First-principles data

Crystal & Symmetry & Case & Functional & Remark & Result \\
\hline
CuSiO3 (copper metasilicate) & Pmma, orthorhombic & [010] axis strained uniaxially by -1.5% & rVV10 & not the ground state & maximum site-projected spin moment 0.664 μB; E_strain 2.699 meV/atom; applied uniaxial stress (σ > 0 for tension) -4.895 GPa \\
ZnN6 & C2 & -0.8% biaxial strain in the (001) plane & DFT (LDA) & - & calculated band gap Eg 3.48 eV \\
ordered AgSn0.5Ge0.5Br3 & R3, rhombohedral & - & hybrid DFT (HSE06) & - & calculated Eg (direct) 2.709 eV \\
FeF4 (iron tetrafluoride) & Cmmm, orthorhombic & [100] axis strained uniaxially by -0.75% & hybrid DFT (HSE06) & not the ground state & maximum site-projected spin moment 3.332 μB \\
ilmenite-type calcium tin oxide & - & - & DFT-PBEsol & - & orientationally averaged electronic relative permittivity εr,∞ 3.924; n∞ (orientational average) 1.981 \\
La-Au-Ag-Zn compound LaAu2AgZn2 & P-3m1, trigonal & cell parameters taken from SrAu2AgZn2 & rSCAN & - & DOS near EF (about ±0.2 eV) 0.585 states/eV per atom \\
potassium mercury telluride K2HgTe & Fm-3m, cubic & - & DFT-PBEsol & - & conduction-band effective mass 0.32 m_0 \\
yttrium gallium aluminum arsenide YGaAlAs3 & C2221, orthorhombic & - & hybrid DFT (HSE06) & - & V/N 26.4 A^3/atom \\
platinum palladium silver antimonide PtPdAgSb & F-43m, cubic & - & vdW-DF3-opt2 & - & DOS near EF (about ±0.2 eV) 0.402 states/eV per atom; average vF 7.120 10⁵ m/s \\
AsSI (arsenic sulfoiodide) & C2/m, monoclinic & - & HSE06+D3(BJ) & - & calculated band gap Eg 1.74 eV \\
Zr-Ag-Al compound ZrAgAl2 & P4/mmm, tetragonal & - & DFT-PBEsol & - & V/N 17.3 A^3/atom \\
PdAgN2 & R-3m & - & DFT-PBEsol & without LO-TO splitting & highest-frequency Γ mode without LO–TO splitting 653 cm^-1 \\
Co-Ni-In compound CoNi3In4 & Im-3m, cubic & - & DFT-PBEsol & - & elastic stiffness c44 71.38 GPa; maximum site-projected spin moment 0.915 μB; Poisson's ratio (Voigt–Reuss–Hill average) 0.364; longitudinal wave velocity of the polycrystalline aggregate 4.439 km s⁻¹; transverse elastic wave velocity in the polycrystal 2.054 km s⁻¹; ΘD (elastic) 280.1 K \\
V-Mn-Zn compound VMnZn & I4mm, tetragonal & - & hybrid DFT (HSE06) & - & ΘD (elastic) 534.9 K \\
hafnium tantalum niobium carbide HfTa2Nb3C6 & P4mm, tetragonal & - & DFT (r2SCAN) & - & DOS near EF (about ±0.4 eV) 0.324 states/eV per atom \\
TaPt8 & I4/mmm & - & HSE12 & - & V/N 15.2 A^3/atom \\
Sc-Hf-Pt compound Sc2HfPt2 & P-3m1, trigonal & - & PET-MAD-S 1.6 (machine-learned potential) & - & lowest optical phonon frequency at Γ (imaginary shown as negative) 105.2 cm^-1 \\
LiAlS2 (lithium aluminum disulfide) & P-3m1, trigonal & - & SCAN+rVV10 & - & formation enthalpy -1.49 eV atom⁻¹ \\
W2IrRh & Pmm2 & - & hybrid DFT (HSE06) & - & DOS near EF (about ±0.2 eV) 0.524 states/eV per atom; average vF 6.275 10⁵ m/s; G_VRH 175.7 GPa; E_VRH 451.7 GPa; Poisson's ratio (Voigt–Reuss–Hill average) 0.286; longitudinal wave velocity of the polycrystalline aggregate 5.572 km s⁻¹ \\
strontium cadmium oxide SrCd2O3 & P-3m1, trigonal & - & DFT-PBEsol & - & lowest optical phonon frequency at Γ (imaginary shown as negative) 85.13 cm^-1; average lattice thermal conductivity at 300 K 4.756 W/(m K); κL (⊥ c, 300 K) 4.873 W/(m K); c-axis κ_lat at 300 K 4.522 W/(m K); average κL at 300 K (isotopically pure) 4.788 W/(m K) \\
Mo3TiS5Se3 & P3m1, trigonal & cell parameters taken from TiSn3S5Se3 & DFT-PBEsol & - & net spin moment 0.00 μB/atom \\
tungsten gallium carbide W2GaC & P63/mmc, hexagonal & external pressure of 4.5 GPa & DFT (r2SCAN) & without LO-TO splitting & highest-frequency Γ mode without LO–TO splitting 644 cm^-1 \\
SrAg2Te2 & P-3m1 & - & MS1 & - & conduction-band effective mass 0.12 m_0 \\
WSSe & Cm, monoclinic & - & r²SCAN+rVV10 & - & V/N 19.4 A^3/atom \\
HgSbAs & P3m1, trigonal & - & DFT-PBEsol & - & V/N 24.8 A^3/atom \\
scandium zirconium phosphide ScZrP & P4/nmm, tetragonal & - & DFT-PBEsol & - & elastic stiffness c33 246.9 GPa; elastic stiffness c44 68.92 GPa; Drude ħω_p (rms average over x, y and z) 3.474 eV; Drude plasma frequency for light polarized in the basal plane 3.832 eV; free-carrier plasma energy in the c direction 2.615 eV; direction-averaged ρλ 13.04 10⁻¹⁶ Ω m² \\
Zr-Pt-Cu compound ZrPt2Cu & I4/mmm, tetragonal & - & SevenNet-0 (machine-learned potential) & without LO-TO splitting & highest-frequency Γ mode without LO–TO splitting 170 cm^-1 \\
titanium manganese antimonide TiMnSb & P4/nmm, tetragonal & - & hybrid DFT (HSE06) & - & calculated band gap Eg 0.00 eV \\
ordered Sr0.75Ba0.25S & Cmmm, orthorhombic & - & SCAN+rVV10 & - & hole eff. mass (directional harmonic avg.) 0.571 m_0 \\
hafnium tin nitride Hf2SnN & R3m, rhombohedral & - & DFT-PBEsol & - & V/N 16.3 A^3/atom \\
anti-ThCr2Si2-type BiGd2O2 & - & -2% (001) biaxial strain & DFT-PBEsol & - & lowest optical phonon frequency at Γ (imaginary shown as negative) 61.74 cm^-1 \\
ordered In0.125Al0.875As0.625Sb0.375 & R3m, rhombohedral & - & DFT (r2SCAN) & without LO-TO splitting & highest-frequency Γ mode without LO–TO splitting 379 cm^-1 \\